Calculated properties

We ran PBEsol on HSE06 geometries on a vacancy of Ga in β-Ga2O3 (C2/m) (charge -2, spin 1/2, on the Ga site with 4 O at a mean 1.84 Å, about Cs symmetry, nucleus: Ga with 4 O at 1.82 to 1.87 Å, 3.26 Å from the atom with the most spin, mean of 2 alike) (remark: the state is in doubt) and found that its nuclear quadrupole coupling constant (NQCC) of gallium-69 is 14.9 MHz and its site spin magnetisation (Voronoi-cell integration) is -0.001 electrons.

We ran r2SCAN on HSE06 geometries on interstitial Co in wurtzite GaN (P63mc) (charge +2, spin 3/2, about C3v symmetry, nucleus: Ga with 4 N at 1.93 to 2.00 Å, 4.04 Å from the atom with the most spin, mean of 3 alike) and found that its nuclear quadrupole coupling constant (NQCC) of gallium-69 is 15.4 MHz and its site spin magnetisation (Voronoi-cell integration) is 0.006 electrons.